{"compound": "CdInAlTe4", "space_group": "I-4", "method": "PBEsol", "lowest ω_opt(Γ) (< 0 if imaginary) [cm-1]": 48.51}
{"compound": "MgO3Si", "space_group": "Ibam", "system": "sheared by +3.38% between the [001] and [010] axes", "method": "PBEsol", "lowest ω_opt(Γ) (< 0 if imaginary) [cm-1]": 11.95}
{"compound": "FeNiPt2", "space_group": "P4/mmm", "system": "(001) in-plane biaxial strain of +0.5%", "method": "r2SCAN", "lowest ω_opt(Γ) (< 0 if imaginary) [cm-1]": 102.3}
{"compound": "CdHgS3Zn", "space_group": "Imm2", "method": "PET-OMAD-S (machine-learned potential)", "lowest ω_opt(Γ) (< 0 if imaginary) [cm-1]": 31.33, "κl,avg (300 K) [W/(m K)]": 2.259, "κl,avg (300 K, no isotope scattering) [W/(m K)]": 2.306}
{"compound": "AuInPd", "space_group": "Imma", "system": "in the unit cell of NiAuIn", "method": "r2SCAN", "lowest ω_opt(Γ) (< 0 if imaginary) [cm-1]": -30.87}
{"compound": "Cl6Cu2GePb", "space_group": "R-3", "method": "r2SCAN", "lowest ω_opt(Γ) (< 0 if imaginary) [cm-1]": -25.56}
{"compound": "D019 Fe3Ga", "system": "(10-10) in-plane biaxial strain of +0.8%", "method": "PBEsol", "lowest ω_opt(Γ) (< 0 if imaginary) [cm-1]": 137.2}
{"compound": "alpha-GeTe", "space_group": "R3m", "system": "uniaxially strained by +1% along [11-20]", "method": "PBEsol", "lowest ω_opt(Γ) (< 0 if imaginary) [cm-1]": 69.92, "κl,avg (300 K) [W/(m K)]": 3.710, "phonon thermal conductivity κph in the plane normal to c at 300 K [W/(m K)]": 4.019, "κL along the c axis at 300 K [W/(m K)]": 3.092, "κl,avg (300 K, no isotope scattering) [W/(m K)]": 3.790, "lab value": "unstrained GeTe (R3m): thermal conductivity = 4.4 W/(m K), thermal conductivity = 7 W/(m K) (300 K), thermal conductivity = 8 W/(m K) (300 K)"}